- RaBe2P2(100) surface (I4/mmm, #139), 11.3 Å thick layer: r2SCAN+D3(BJ)-ATM theoretical band gap 0.70 eV
- CaFeO2Cl(100) surface (C2/m, #12), 14.1 Å thick layer: DFT-HSE06 (remark: not the ground state) largest spin moment on one atom 4.054 μB
- wurtzite BP, bromine substitutional on phosphorus, dopant: Br, 12.5%: DFT-r2SCAN (remark: doubtful: the cells may differ in a second way, such as a distortion that only some of them made, so their differences needn't come from the stated change) mean distance from the doped site to its 4 nearest neighbours 2.625 Å, change in volume per atom 6.905 %
- Ag21Al2Sn (Immm): DFT-PBEsol volume 16.7 Å³ per atom
- K2SnF6 (P-3m1, #164): GW (G0W0@PBE) theoretical band gap 9.40 eV
- Ti2MoGe2Si4(001) surface (C222, #21), 19.6 Å thick layer: DFT-HSE06 work function 3.70 eV
- BeCdSeTe (P3m1, #156): MS1 volume 25.6 Å³ per atom
- Cs2PdCuCl6 (I4/mmm, #139), neutral cesium interstitial, calculated in a cell of 30 atoms: DFT-PBEsol density of states within about 0.4 eV of the Fermi level 0.195 states/eV per atom